Formula & Theory & Remark & Neutral defect formation energy under Mo-rich conditions, with μ_Y referenced to hcp Y [eV] & Neutral defect formation energy under S-rich conditions, with μ_Y referenced to hcp Y [eV] \\
\hline
free-standing 2H-MoS$_2$ monolayer with Y at the Mo site & rev-vdW-DF2 & a lower bound, as the guest's own compounds aren't counted; not checked against measurements & 1.13 & -1.55 \\